Simulation summary

r2SCAN gives Ni solute at the Σ13 (431)/[-111] symmetrical tilt grain boundary of bcc Mo (one solute atom per 1.01 nm²) (remark: this method missed its lab check) a solute segregation energy to the lowest-energy site from a substitutional site in bulk Mo (negative if bound) of -1.06 eV.
RPBE gives Sb at the Mo(110)/TiN(001) coincidence interface (one solute atom per 0.84 nm², matched at 12:10 surface cells, rotated by 26.2°, TiN strained by -1.9% and -4.1%) (remark: not checked against measurements; an idealized interface, with no sites tried inside the TiN) a solute segregation energy to the lowest-energy site from a substitutional site in bulk Mo (negative if bound) of -0.81 eV.